Calculated properties

tetragonal intermetallic CoAgZn6 (P4/mmm, No. 123) by r2SCAN → interband imaginary permittivity ε″ at 0.5 eV 35, interband imaginary permittivity ε″ at 0.75 eV 42, interband imaginary permittivity ε″ at 1 eV 45, interband imaginary permittivity ε″ at 1.25 eV 34, interband imaginary permittivity ε″ at 1.5 eV 30, interband imaginary permittivity ε″ at 2 eV 26
monoclinic ordered PdSn0.5Si0.5 (P2_1/m, No. 11) by r2SCAN → interband imaginary permittivity ε″ at 3 eV 14, interband imaginary permittivity ε″ at 5 eV 7.4
tetragonal ordered LaPd2Ge0.5Si1.5 (P-4m2, No. 115) by r2SCAN → interband imaginary permittivity ε″ at 0.5 eV 60, interband imaginary permittivity ε″ at 0.75 eV 45, interband imaginary permittivity ε″ at 1 eV 29, interband imaginary permittivity ε″ at 1.25 eV 21, interband imaginary permittivity ε″ at 1.5 eV 16, interband imaginary permittivity ε″ at 2 eV 11
VRu3Si (Cmcm) by r2SCAN → interband imaginary permittivity ε″ at 0.5 eV 34, interband imaginary permittivity ε″ at 0.75 eV 43, interband imaginary permittivity ε″ at 1 eV 38, interband imaginary permittivity ε″ at 1.25 eV 35, interband imaginary permittivity ε″ at 1.5 eV 40, interband imaginary permittivity ε″ at 2 eV 37
orthorhombic intermetallic Y2AuZn5 (Cmcm, No. 63) by r2SCAN → interband imaginary permittivity ε″ at 0.5 eV 92, interband imaginary permittivity ε″ at 0.75 eV 74, interband imaginary permittivity ε″ at 1 eV 57, interband imaginary permittivity ε″ at 1.25 eV 40, interband imaginary permittivity ε″ at 1.5 eV 26, interband imaginary permittivity ε″ at 2 eV 12
monoclinic CLa3S2 (C2/c, No. 15) by r2SCAN → interband imaginary permittivity ε″ at 0.5 eV 7.6, interband imaginary permittivity ε″ at 0.75 eV 1.8, interband imaginary permittivity ε″ at 1 eV 1.3, interband imaginary permittivity ε″ at 1.25 eV 2.3, interband imaginary permittivity ε″ at 1.5 eV 3.4, interband imaginary permittivity ε″ at 2 eV 4.7
MoCrAl (I4mm) by r2SCAN → interband imaginary permittivity ε″ at 0.5 eV 24, interband imaginary permittivity ε″ at 0.75 eV 25, interband imaginary permittivity ε″ at 1 eV 27, interband imaginary permittivity ε″ at 1.25 eV 28, interband imaginary permittivity ε″ at 1.5 eV 29, interband imaginary permittivity ε″ at 2 eV 29
cubic barium samarium rhenium oxide Ba2SmReO6 (Fm-3m, No. 225) by r2SCAN → interband imaginary permittivity ε″ at 3 eV 0.24, interband imaginary permittivity ε″ at 5 eV 4.4
SrAgAl3 (I4mm) by r2SCAN → interband imaginary permittivity ε″ at 0.5 eV 26, interband imaginary permittivity ε″ at 0.75 eV 18, interband imaginary permittivity ε″ at 1 eV 19, interband imaginary permittivity ε″ at 1.25 eV 25, interband imaginary permittivity ε″ at 1.5 eV 20, interband imaginary permittivity ε″ at 2 eV 21
tetragonal intermetallic Ti2In5 (P4/mbm, No. 127) by r2SCAN → interband imaginary permittivity ε″ at 0.5 eV 41, interband imaginary permittivity ε″ at 0.75 eV 39, interband imaginary permittivity ε″ at 1 eV 43, interband imaginary permittivity ε″ at 1.25 eV 36, interband imaginary permittivity ε″ at 1.5 eV 29, interband imaginary permittivity ε″ at 2 eV 24
hexagonal BiCY2 (P6_3/mmc, No. 194) by r2SCAN → interband imaginary permittivity ε″ at 0.5 eV 24, interband imaginary permittivity ε″ at 0.75 eV 28, interband imaginary permittivity ε″ at 1 eV 25, interband imaginary permittivity ε″ at 1.25 eV 10, interband imaginary permittivity ε″ at 1.5 eV 11, interband imaginary permittivity ε″ at 2 eV 14
cubic intermetallic MoMnCo2 (Fm-3m, No. 225) by r2SCAN → interband imaginary permittivity ε″ at 3 eV 26, interband imaginary permittivity ε″ at 5 eV 8.2
monoclinic intermetallic SrAg3Bi2 (C2/m, No. 12) by r2SCAN+rVV10 → interband imaginary permittivity ε″ at 0.5 eV 27, interband imaginary permittivity ε″ at 0.75 eV 21, interband imaginary permittivity ε″ at 1 eV 17, interband imaginary permittivity ε″ at 1.25 eV 16, interband imaginary permittivity ε″ at 1.5 eV 18, interband imaginary permittivity ε″ at 2 eV 21
orthorhombic intermetallic Ag2Au6Ga (Immm, No. 71) by r2SCAN → interband imaginary permittivity ε″ at 3 eV 6.8, interband imaginary permittivity ε″ at 5 eV 4.7
monoclinic magnesium rhodium germanide Mg8RhGe2 (C2/m, No. 12) by r2SCAN → interband imaginary permittivity ε″ at 3 eV 19, interband imaginary permittivity ε″ at 5 eV 4.3
tetragonal intermetallic Sr2Pd4AgSn3 (P-4m2, No. 115) by r2SCAN → interband imaginary permittivity ε″ at 3 eV 6.5, interband imaginary permittivity ε″ at 5 eV 5.0